Q: What does r2SCAN+rVV10 give for the reaction Sn* + F* + SiCl4(g) → SnCl* + SiFCl3(g) at a top Sn atom (originally bonded to 5 O and 1 F) on fluorinated rutile SnO₂(110) slab with 9.3 surface F per nm² (1.29 nm^2 surface supercell) (remark: not checked against measurements; sensitive to the slab's thickness)?
A: The reaction energy of the ligand uptake step is -0.77 eV.

Q: What does ωB97M-V//r2SCAN+rVV10 give for the reaction Al* + F* + HCOOH(g) → Al(HCOO)* + HF(g) at a top Al atom (originally bonded to 3 O and 3 F) on fluorinated α-Al2O3(0001), with 15.3 F per nm² (1.37 nm² cell) (remark: not checked against measurements)?
A: The reaction energy of the ligand uptake step is 0.54 eV.

Q: What does HSE06-D3(BJ)//r2SCAN+rVV10 give for the reaction La* + F* + Hacnac(g) → La(acnac)* + HF(g) (acnac = 4-iminopent-2-en-2-olate) at a top La atom (originally bonded to 9 F) on LaF₃(0001) surface (1.33 nm^2 surface supercell) (remark: not checked against measurements)?
A: The reaction energy of the ligand uptake step is 0.10 eV.

Task: estimate the ωB97M-V//r2SCAN+rVV10 result for the reaction Zr* + F* + HI(g) → ZrI* + HF(g) at a top Zr atom (originally bonded to 6 F) on (100) surface of β-ZrF₄ (1.54 nm^2 surface supercell) (remark: not checked against measurements).
Answer: reaction energy of the ligand uptake step 0.43 eV

Task: estimate the ωB97M-V//r2SCAN+rVV10 result for the reaction Al* + F* + Sn(acac)2(g) → Al(acac)* + SnF(acac)(g) at a top Al atom (originally bonded to 5 F) on fivefold-coordinated site on the α-AlF₃ (011̄2) surface (1.92 nm^2 surface supercell) (remark: not checked against measurements).
Answer: reaction energy of the ligand uptake step -1.47 eV

Task: estimate the ωB97M-V//r2SCAN+rVV10 result for the reaction Hf(hfac)2* + F* + Hhfac(g) → Hf(hfac)3* + HF(g) at the added Hf atom (originally bonded to 6 F) on HfF₄(100) with one added HfF₄ unit (1.52 nm^2 surface supercell) (remark: not checked against measurements; a state may be metastable; crowded by its periodic images).
Answer: reaction energy of the ligand uptake step 0.13 eV

Q: What does r2SCAN+rVV10 give for the reaction Zn* + F* + Al(CH3)3(g) → Zn(CH3)* + AlF(CH3)2(g) at the added Zn atom (originally bonded to 5 F) on ZnF2(110) with one added ZnF2 unit (1.65 nm² cell) (remark: not checked against measurements)?
A: The reaction energy of the ligand uptake step is -0.75 eV.

Task: estimate the ωB97M-V//r2SCAN+rVV10 result for the reaction Ga* + F* + Al(CH3)3(g) → Ga(CH3)* + AlF(CH3)2(g) at a top Ga atom (originally bonded to 6 F) on six-coordinated surface site of GaF₃(011̄2) (2.01 nm^2 surface supercell) (remark: not checked against measurements; a state may be metastable).
Answer: reaction energy of the ligand uptake step -1.34 eV

Q: What does rev-vdW-DF2//r2SCAN+rVV10 give for the reaction In* + F* + SiCl4(g) → InCl* + SiFCl3(g) at a top In atom (originally bonded to 6 F) on InF₃(011̄2) surface (1.17 nm^2 surface supercell) (remark: not checked against measurements)?
A: The reaction energy of the ligand uptake step is -0.83 eV.

Q: What does RPBE//r2SCAN+rVV10 give for the reaction In* + F* + Hacac(g) → In(acac)* + HF(g) at a top In atom (originally bonded to 3 O and 3 F) on fluorinated In₂O₃(111) surface of the bixbyite phase at a F coverage of 3.4 nm⁻² (1.78 nm^2 surface supercell) (remark: not checked against measurements; a state may be metastable)?
A: The reaction energy of the ligand uptake step is 0.74 eV.

Task: estimate the rev-vdW-DF2//r2SCAN+rVV10 result for the reaction Y* + NH3(g) → Y(NH3)* at a top Y atom (originally bonded to 8 F) on YF₃(010) surface (1.66 nm^2 surface supercell) (remark: not checked against measurements).
Answer: reaction energy of the ligand uptake step -1.03 eV

Task: estimate the r2SCAN+rVV10 result for the reaction Ir(HCOO)* + HCOOH(g) → Ir(HCOO)2* + 0.5 H2(g) at the added Ir atom (originally bonded to 3 Ir) on Ir(111) + adatom (1.59 nm^2 surface supercell) (remark: not checked against measurements).
Answer: reaction energy of the ligand uptake step -1.21 eV

Task: estimate the ωB97M-V//r2SCAN+rVV10 result for the reaction Hf(C2H5)* + Cl* + C2H6(g) → Hf(C2H5)2* + HCl(g) at a top Hf atom (originally bonded to 4 O and 3 Cl) on Cl-terminated m-HfO₂(1̄11) (9.2 Cl nm⁻²) (1.31 nm^2 surface supercell) (remark: not checked against measurements; includes the strain of a crowded layer; may include a rearrangement of the surface).
Answer: reaction energy of the ligand uptake step 2.13 eV

Task: estimate the ωB97M-V//r2SCAN+rVV10 result for the reaction Ni* + N2H4(g) → Ni(N2H4)* at a top Ni atom (originally bonded to 5 Cl) on NiCl₂(101̄4) surface (1.44 nm^2 surface supercell) (remark: not checked against measurements).
Answer: reaction energy of the ligand uptake step -1.34 eV

Q: What does RPBE//r2SCAN+rVV10 give for the reaction HfBr2* + F* + HBr(g) → HfBr3* + HF(g) at a top Hf atom (originally bonded to already come out onto the surface, 6.3 Å from its site, and has 6 F) on F-terminated m-HfO₂(1̄11) (18.3 F nm⁻²) (1.31 nm² cell of a rebuilt version of the surface) (remark: not checked against measurements; the surface has many rebuilt forms, and lower ones may exist; the surface is metastable, as it has a lower form)?
A: The reaction energy of the ligand uptake step is 0.38 eV.

Q: What does RPBE//r2SCAN+rVV10 give for the reaction Zn* + CH3COOH(g) → Zn(CH3COO)* + H* (on O) at a top Zn atom (originally bonded to 3 O) on bare (101̄0) surface of wurtzite ZnO (1.34 nm^2 surface supercell) (remark: not checked against measurements)?
A: The reaction energy of the ligand uptake step is -1.50 eV.